{"formula": "CdCa₂Sr", "sg": "P4mm", "xc": "r2SCAN+SOC", "remark": "doubtful", "average electron speed at the Fermi level [10⁵ m/s]": 3.727}